First-principles data

* C5H5NSe3 in P-1: rVV10 (remark: without LO-TO splitting) highest phonon wavenumber at q = 0 (without LO–TO splitting) 3060 cm⁻¹